Calculated properties

vdW-DF-cx run on Zr₂Si in I4/mcm, Cd replacing Si (CdSi), 12.5% Cd-doped finished: N(E) within ~0.4 eV of EF = 0.736 states/eV per atom
MS0 run on Zr2NbMo3N6 in P312, Hf substituting for Zr (site 1 of 2), 1 in 6 finished: N(E) within ~0.4 eV of EF = 0.374 states/eV per atom
WC run on Rh₃V in Pm3̄m, La replacing vanadium (La(V)), 1 out of 8 finished: N(E) within ~0.4 eV of EF = 0.784 states/eV per atom
HSE06 run on Li₄OBr₂ in Fmmm finished: unit cell dimension a = 3.902 Å, unit-cell edge length c = 13.79 Å, volumetric mass density = 3.219 g/cc, average nearest-neighbor distance ⟨dNN⟩ = 2.155 Å, mean bond length at the Br site for 9-fold coordination = 2.826 Å
BLYP run on Pt2Al3 in P-3m1, Ga substituting for Al (6-fold site), 1 in 27 (remark: doubtful: it includes the strain energy of another functional's geometry) finished: substitutional energy = 1.07 eV
LDA run on In₃CuAu₂Y₂Ca in Cm, Pd replacing Au (PdAu), 1 out of 6 finished: N(E) within ~0.4 eV of EF = 0.500 states/eV per atom
HISS run on PtTi₃C₂ in P6₃/mmc, B replacing C (BC), 1 out of 16 finished: N(E) within ~0.4 eV of EF = 0.350 states/eV per atom
r2SCAN run on monoclinic Ga₂S₃, Al replacing Ga (AlGa) (site 1 of 2), 1 out of 16 finished: substitutional energy = -1.06 eV
r2SCAN run on VNaCs₂F₆ in R3̄m, neutral vacancy on the Cs sublattice (v(Cs)) (site 1 of 2), 40-atom supercell (remark: doubtful: the cell isn't fully relaxed) finished: total magnetic moment per cell = 7 μB, maximum spin magnetic moment on a single atom = 1.623 μB
PET-MAD-S 1.6 (machine-learned potential) run on Sn₂Ga₃PtCa₃ in P6̄2m finished: polycrystalline shear modulus in the Voigt-Reuss-Hill approximation = 30.55 GPa, Hill Young's modulus EH = 77.88 GPa, second-order elastic constant C11 = 81.99 GPa, second-order elastic constant C12 = 38.24 GPa, second-order elastic constant C13 = 43.61 GPa, second-order elastic constant C33 = 109.9 GPa
LDA run on ZnBaSe₂ in P4₂/m, (101) face, d_slab = 4.3 Å finished: E_vac − E_CBM = 2.53 eV
PET-MAD-S 1.6 (machine-learned potential) run on GaAgCs₂Cl₆ in Fm3̄m, (110) face, d_slab = 7.2 Å finished: surface energy σ = 0.21 J m-2
PBEsol run on Mn₂YGe₂ in I4/mmm, (100) face, d_slab = 7.8 Å finished: average nearest-neighbor distance ⟨dNN⟩ = 2.489 Å, z_max − z_min of the slab's atomic positions = 6.121 Å, closest atom–atom distance = 2.345 Å
optPBE-vdW run on W₅Ta in C2/m, (110) face, d_slab = 12.0 Å finished: N(E) within ~0.2 eV of EF = 0.665 states/eV per atom
PBEsol run on Pt₂Rh₅ in I4/mmm, (001) face, d_slab = 13.4 Å finished: surface energy σ = 2.02 J m-2
rev-vdW-DF2 run on Au₂Sb in P6₃/mmc, (112̄0) face, d_slab = 6.2 Å finished: N(E) within ~0.2 eV of EF = 0.573 states/eV per atom
r2SCAN run on GaAgOS in P2₁/c, (001) face, d_slab = 11.6 Å finished: E_vac − E_VBM = 6.32 eV
r2SCAN+D3(BJ) run on GdSI in Pmmn, sheet, 2 layers finished: total magnetic moment per atom = 2.33 μ_B/atom
r2SCAN run on Pt₃Fe in P4/mmm, Ag replacing Pt (AgPt) (site 1 of 2), 1 out of 24 finished: N(E) within ~0.4 eV of EF = 0.685 states/eV per atom, total magnetic moment per cell = 0.000 μB, maximum spin magnetic moment on a single atom = 3.625 μB
vdW-DF-cx run on CoIrTa in P6₃/mmc, (101̄0) face, d_slab = 3.7 Å finished: N(E) within ~0.2 eV of EF = 0.928 states/eV per atom
vdW-DF-C09 run on zinc-blende CdTe in F-43m, Ni substituting for Cd, 1 in 16 (remark: doubtful: it includes the strain energy of another functional's geometry) finished: substitutional energy = 1.84 eV
HSE06 run on WNbSi₂C₄ in P3m1, neutral vacancy on the W sublattice (VW), 32-atom supercell finished: N(E) within ~0.4 eV of EF = 0.157 states/eV per atom
BEEF-vdW run on Cu₆Pt₂Mn in C2/m, (100) face, d_slab = 21.0 Å (remark: not the ground state) finished: N(E) within ~0.2 eV of EF = 0.391 states/eV per atom, spin polarization near EF = -8.21 %, maximum spin magnetic moment on a single atom = 3.568 μB
HSE06 run on Al₁₀Cu₄Ru in I4/mmm, Cd replacing Al (CdAl) (site 1 of 3), 1 out of 20 finished: N(E) within ~0.4 eV of EF = 0.310 states/eV per atom
PBEsol run on IrCr₄Mo in F4̄3m, Co replacing Ir (CoIr), 1 out of 4 finished: N(E) within ~0.4 eV of EF = 1.043 states/eV per atom, spin polarization near EF = -1.10 %
PBEsol run on MnCrSc₂CSi₂ in Cm finished: unit cell dimension a = 10.20 Å, b lattice parameter = 3.489 Å, unit-cell edge length c = 6.585 Å, volumetric mass density = 4.583 g/cc, average nearest-neighbor distance ⟨dNN⟩ = 2.118 Å, average Mn nearest-neighbor distance = 1.819 Å
r2SCAN run on Bi₂Sr₂O₂S₃ in C2/m, P replacing S (PS) (10-fold site), 1 out of 9 finished: unit cell dimension a = 13.14 Å, b lattice parameter = 3.972 Å, unit-cell edge length c = 9.533 Å, doped-site bond distance d_avg, averaged over the 10 nearest neighbours = 3.144 Å, change in cell volume per atom = -0.197 %
N12 run on Ca₆Sr₂Si₃Ge in Pm finished: volume per atom = 27.2 Å3/atom
PET-MAD-S 1.6 (machine-learned potential) run on Ni₄Pd₃PtSi₈ in Pm, neutral vacancy on the Pd sublattice (VPd) (site 1 of 3), pure-element reservoirs, 32-atom supercell finished: ΔEf = 2.39 eV
PBEsol run on Al₈CuPt₂Ru in P422 finished: N(E) within ~0.4 eV of EF = 0.430 states/eV per atom
LDA run on InAsS in P2₁/m, Ge replacing In (GeIn), 1 out of 8 finished: substitutional energy = 1.00 eV
r2SCAN run on RhKSe₂ in R3m, (112̄0) face, d_slab = 3.8 Å finished: work function = 3.73 eV